Simulation summary

tetragonal Mg2NbPd3 [P4/mmm, no. 123], (100)-plane biaxial strain: -1% by r²SCAN => unit-cell edge length c 10.79 angstrom, mass density 8.207 g/cm³, average nearest-neighbour interatomic distance 2.731 angstrom, minimum distance from Mg to its nearest neighbors 2.709 angstrom, d_max from Mg to its first coordination shell 2.965 angstrom, strain component in the direction normal to (100) 0.723 %
rhombohedral BiHf2NaO6 [R3, no. 146], uniaxial strain ∥ [11-20]: +3% by r²SCAN => unit-cell edge length c 14.20 angstrom, mass density 8.365 g/cm³, average nearest-neighbour interatomic distance 2.113 angstrom, minimum distance from Na to its nearest neighbors 2.492 angstrom, d_max from Na to its first coordination shell 2.635 angstrom, mean transverse normal strain -0.761 %
rhombohedral ordered In0.2Al0.8P [R3m, no. 160] by r²SCAN (remark: doubtful) => unit-cell edge length c 48.25 angstrom
Rb2InBiI6 [R-3], -2.4% biaxial strain in the (11-20) plane by PBEsol => unit-cell edge length c 20.41 angstrom, mass density 4.605 g/cm³, average nearest-neighbour interatomic distance 3.191 angstrom, minimum distance from Rb to its nearest neighbors 3.651 angstrom, d_max from Rb to its first coordination shell 3.896 angstrom, strain component in the direction normal to (11-20) 2.528 %
wurtzite ZnSe [P63mc], -3% biaxial strain in the (10-10) plane by r²SCAN => unit-cell edge length c 6.374 angstrom, mass density 5.457 g/cm³, average nearest-neighbour interatomic distance 2.417 angstrom, minimum distance from Se to its nearest neighbors 2.417 angstrom, d_max from Se to its first coordination shell 2.444 angstrom, strain component in the direction normal to (10-10) 2.572 % [measured: unstrained ZnSe (wurtzite, P63mc): a = 3.996, c = 6.55 Å, density 5.266 g/cm³]
2H-TaTe2 [P63/mmc] by r2SCAN+rVV10 (remark: doubtful) => unit-cell edge length c 13.78 angstrom
tetragonal Ag2AsCuTe4 [I-4, no. 82], (110)-plane biaxial strain: +2% by r²SCAN => unit-cell edge length c 12.13 angstrom, mass density 5.918 g/cm³, average nearest-neighbour interatomic distance 2.630 angstrom, minimum distance from As to its nearest neighbors 2.667 angstrom, d_max from As to its first coordination shell 2.685 angstrom, strain component in the direction normal to (110) -1.887 %
rhombohedral AgCuF6 [R-3, no. 148], (11-20)-plane biaxial strain: +1.2% by HSE06 => unit-cell edge length c 13.73 angstrom, mass density 4.503 g/cm³, average nearest-neighbour interatomic distance 1.901 angstrom, minimum distance from F to its nearest neighbors 1.877 angstrom, d_max from F to its first coordination shell 2.057 angstrom, strain component in the direction normal to (11-20) -0.382 %
rhombohedral IKO6Sr2 [R-3, no. 148], (11-20)-plane biaxial strain: -0.75% by r²SCAN => unit-cell edge length c 14.03 angstrom, mass density 4.749 g/cm³, average nearest-neighbour interatomic distance 2.069 angstrom, minimum distance from K to its nearest neighbors 2.531 angstrom, d_max from K to its first coordination shell 2.574 angstrom, strain component in the direction normal to (11-20) 0.617 %
Hf4SnPbAs6 [I-42m], +1.6% biaxial strain in the (100) plane by PBEsol => unit-cell edge length c 16.63 angstrom, mass density 10.06 g/cm³, average nearest-neighbour interatomic distance 2.762 angstrom, minimum distance from Sn to its nearest neighbors 2.689 angstrom, d_max from Sn to its first coordination shell 3.026 angstrom, strain component in the direction normal to (100) -0.547 %
rhombohedral B2O6SnTi [R-3, no. 148], (11-20)-plane biaxial strain: -0.8% by r²SCAN => unit-cell edge length c 15.94 angstrom, mass density 4.288 g/cm³, average nearest-neighbour interatomic distance 1.543 angstrom, minimum distance from B to its nearest neighbors 1.372 angstrom, d_max from B to its first coordination shell 1.373 angstrom, strain component in the direction normal to (11-20) 0.497 %
tetragonal Al4As2PSb [I-42m, no. 121], uniaxial strain ∥ [100]: +2% by r²SCAN => unit-cell edge length c 11.39 angstrom, mass density 3.566 g/cm³, average nearest-neighbour interatomic distance 2.443 angstrom, minimum distance from P to its nearest neighbors 2.389 angstrom, d_max from P to its first coordination shell 2.389 angstrom, mean transverse normal strain -0.625 %